| compound | space group | case | method | surface energy [J/m2] |
|---|---|---|---|---|
| Zn2SiO5 | #44 | (1 0 0)-oriented surface, 2 Zn termination above 2 O | r2SCAN meta-GGA | 1.00 |
| Sc4AgGaAl2 | #166 | (10-11)-oriented surface, half a plane of Ag termination above Sc | r2SCAN meta-GGA | 1.52 |
| BaZn2Si2O7 | Cmcm | (110) surface, ending in 2 O over Si | r2SCAN meta-GGA | 0.76 |
| double perovskite LiLa2ReO6 | - | (0 1 0)-oriented surface, O termination above O | r2SCAN meta-GGA | 0.94 |
| NiIrO4 | Cmmm | (100) surface, ending in O over NiIrO2 | r2SCAN meta-GGA | 1.53 |
| YCoIn5 | #123 | (1 0 0)-oriented surface, half a plane of In termination above YCoIn2 | r2SCAN meta-GGA | 1.03 |
| MgAl2SiN4 | #121 | (1 0 2)-oriented surface, 2 N termination above MgAl2Si | r2SCAN meta-GGA | 2.41 |
| SrMnNiP2 | I-4m2 | (001) surface, ending in half a plane of Sr over P | r2SCAN meta-GGA | 0.82 |
| Pd3Ga7 | Im-3m | (110) surface, ending in half a plane of Ga over Pd | r2SCAN meta-GGA | 1.08 |
| MnSnF4 | #2 | (1 -1 0)-oriented surface, half a plane of Sn2F2 termination above F | r2SCAN+U | 0.29 |
| suredaite (PbSnS3) | - | (0 0 1)-oriented surface, S termination above Pb | r2SCAN+rVV10 | 0.31 |
| CdRh2O4 | #227 | (1 1 1)-oriented surface, half a plane of Rh termination above Cd | r2SCAN meta-GGA | 1.77 |
| CaAl2O(BO3)2 | #167 | (01-18)-oriented surface, O termination above Al, O and O | r2SCAN meta-GGA | 0.87 |
| Ba4Y2Fe2O11 | #26 | (0 1 0)-oriented surface, O termination above 2 O | r2SCAN+U | 0.82 |
| 2H-AgAlO2 | - | (10-10)-oriented surface, AgO2 termination above 2 Al | r2SCAN meta-GGA | 1.04 |
| BaGe2S5 | #227 | (1 0 0)-oriented surface, S termination above 2 S (out of Ge2S2), half a plane of Ba, 2 Ge (out of Ge2S2) and 4 S | r2SCAN+rVV10 | 0.49 |